Computed values

According to transition-state theory on optB88-vdW//r²SCAN+rVV10, bis(tert-butylimido)bis(dimethylamido)molybdenum adsorbed on a full inhibitor layer of aniline (bound by aniline → C6H6N* + ½ H2; 2.7 per nm²) on bare W(110) (1.48 nm² cell, gas at 10 Pa) (remark: not checked against measurements; with estimated vibrations) has a log10 θ_mol,eq (fractional, non-reactive) at 250 °C of -4.4.
At the r²SCAN+rVV10 level, H2 adsorbed on TiN(111), with a full layer of O in the places of the next N, and H on one O in three, carrying the product of O-H* + WF6 → O-WF5* + HF (0.93 nm² cell) shows a closest H···H contact between the adsorbed molecule and the surface of 2.12 Å and a net molecular charge in the adsorbed state (Bader partitioning) of 0.01 e.
According to transition-state theory on HSE06-D3(BJ)//r²SCAN+rVV10, hydridodimethylaluminium adsorbed on a full inhibitor layer of (dimethylamino)trimethylsilane (bound by SiMe3(NMe2) + H* → SiC3H9* + C2H7N; 2.8 per nm²) on amorphous SiO2 with 4.1 OH per nm² (1.45 nm² cell, gas at 10 Pa) (remark: not checked against measurements; one patch of a glass that a learned potential made; the slab has a lower form; with estimated vibrations) has a log10 θ_mol,eq (fractional, non-reactive) at 250 °C of -8.7.
According to transition-state theory on optB88-vdW//r²SCAN+rVV10, the reaction [C7H7N]H* + Ru(EtCp)2 → [C7H7N]Ru(EtCp)* + EtCpH (Ru(EtCp)2 = bis(ethylcyclopentadienyl)ruthenium) at a full inhibitor layer of p-toluidine (bound by toluidine → C7H8N* + ½ H2; 1.9 per nm²) on clean (0001) surface of ruthenium (A = 1.57 nm², P = 10 Pa) (remark: not checked against measurements; with estimated vibrations) has a log10 of the rate constant from the adsorbed state in s⁻¹ at 250 °C of -11.0.
According to r²SCAN+rVV10, the reaction Si-H* + Hf(NEtMe)4 → Si-Hf(NEtMe)3* + HNEtMe (Hf(NEtMe)4 = tetrakis(ethylmethylamido)hafnium) on H/Si(110) (1 H on each first-layer Si) (in-plane cell area 1.25 nm²) (remark: this method missed its lab check on barriers; a higher saddle may lie on the way) has a saddle-point energy relative to the isolated reactants of 0.00 eV.
According to r²SCAN+rVV10, the reaction Ru(C6H6)(chd·H)* + H2 → RuH(C6H6)(chd·H)* + H* (with that H on an atom that held the fragment) on amorphous HfO2 with 6.7 OH per nm² after the reaction O-H* + Ru(C6H6)(chd) → O-Ru(C6H6)(chd·H)* (in-plane cell area 1.19 nm²) (remark: not checked against measurements; a barrierless path may exist; a lower path may exist; one patch of a glass that a learned potential made) has an activation barrier from the adsorbed state of 1.89 eV and a saddle-point energy relative to the isolated reactants of 1.76 eV.
At the transition-state theory on rev-vdW-DF2//r²SCAN+rVV10 level, Mo(CO)6 adsorbed on a full inhibitor layer of octylphosphonic acid (bound by OctPO3H2 → PC8H18O3* + ½ H2; 5.9 per nm²), less one molecule per cell, on clean (110) surface of molybdenum (A = 1.54 nm², P = 10 Pa) (remark: not checked against measurements; the reference layer relaxed to a lower form; with estimated vibrations) shows a log10 θ_mol,eq (fractional, non-reactive) at 250 °C of -8.5.
According to r²SCAN+rVV10, the reaction GeCl4 → GeCl3* + Cl* (with one of the surface's OH pulled off it and onto the Ge, so that the unit has no bond to the surface) on amorphous Al2O3 with 7.2 OH per nm² (1.11 nm² cell) (remark: this method missed its lab check on barriers; a lower path may exist; includes a surface proton's move; one patch of a glass that a learned potential made; the saddle may be that of another motion; the slab has a lower form) has an activation barrier from the adsorbed state of 0.85 eV.
At the transition-state theory on optB88-vdW//r²SCAN+rVV10 level, the reaction Ir(MeCp)(chd) → Ir(chd)* + MeCp* (Ir(MeCp)(chd) = (1,3-cyclohexadiene)(methylcyclopentadienyl)iridium) on bare Cu(111) (0.88 nm² cell, gas at 10 Pa) (remark: r2SCAN+rVV10 missed its lab check on sticking probabilities) shows an Arrhenius activation energy of the reaction from the adsorbed state at 250 °C of 0.81 eV, a log10 of the rate constant from the adsorbed state in s⁻¹ at 250 °C of 5.0, a log10 of the rate constant of the reverse reaction in s⁻¹ at 250 °C of 1.1 and a log10 of the one-way (forward) rate per site in s⁻¹ at 250 °C, with no reverse reaction of -1.2.
At the HSE06-D3(BJ)//r²SCAN+rVV10 level, the reaction HfCl4 → HfCl3* + Cl* at a full inhibitor layer of 3-hexyne (bound by hexyne + H* → C6H11*; 2.8 per nm²) on wurtzite CoO(0001) with 5.7 bridging OH per nm² (a model of cobalt's native oxide) (1.40 nm² cell) (remark: not checked against measurements; the top may be a constrained point on the way into the layer; the top of the way in, as none of the reaction's own was located) shows a saddle-point energy relative to the isolated reactants of 0.20 eV and an ETS(inhibited) − ETS(uninhibited), each at its best site of 3.16 eV.
At the RPBE//r²SCAN+rVV10 level, the reaction CoCp(CO)2 → Co(CO)2* + C5H5* (CoCp(CO)2 = dicarbonyl(cyclopentadienyl)cobalt) on clean (0001) surface of cobalt (in-plane cell area 0.84 nm²) (remark: not checked against measurements; a structure isn't fully relaxed; other bonds change too) shows a reaction energy to the adsorbed products, relative to the separated reactants of -0.09 eV.